Calculated properties

lone manganese atom on a free-standing one-layer 1H-WS2 membrane with a top-side S vacancy dimer was studied in RPBE on r2SCAN+rVV10 geometries (remark: the same calculation in r2SCAN+rVV10 missed its lab check), where its binding energy at the most stable site, relative to the free atom (positive = bound) equals 2.66 eV, its transition-state energy for penetration relative to the free atom equals 1.17 eV, its energy at the global minimum site vs. adatom on the pristine sheet equals -2.71 eV and its energy at the through-sheet saddle point with respect to an adatom on the defect-free sheet equals 1.12 eV.

The Fe_In defect in indium(III) antimonide was studied in r2SCAN+rVV10, where its iron Bader net charge at a total defect charge of 0 equals 0.59 e.

a shorted capacitor of polar (Pca21) ZrO2 (001) between SrO-ended SrVO3(001) electrodes (8 cation planes thick, cubic perovskite SrVO3 strained to fit the film, abrupt single-domain model, polarization counted from cubic fluorite, at the interface that the polarization points away from) was studied in r2SCAN+rVV10 (remark: not checked against measurements; the electrode is strained by up to 6.3%), where its number of contacts per unit area between film O and electrode Sr atoms equals 15.0 per nm², its smallest interatomic separation between film-side O and electrode-side Sr equals 2.46 angstrom, its mean separation of film O and electrode Sr atoms in contact across the interface equals 2.50 angstrom, its number of contacts per unit area between film Zr and electrode Sr atoms equals 30.0 per nm², its smallest interatomic separation between film-side Zr and electrode-side Sr equals 3.71 angstrom and its mean separation of film Zr and electrode Sr atoms in contact across the interface equals 3.99 angstrom.

Within r2SCAN meta-GGA, Al_Hf-Si_Hf in baddeleyite-type hafnium dioxide (charge state -1) (remark: such values missed their lab check, which had only other elements) is found to have an initial-state Hf 4f BE shift vs. pristine bulk (one atom, 3.1 Å from defect center) of 0.05 eV, an initial-state Hf 4f BE shift vs. pristine bulk (one atom, 3.9 Å from defect center) of -0.31 eV and an initial-state Hf 4f BE shift vs. pristine bulk (one atom, 5.3 Å from defect center) of -0.45 eV.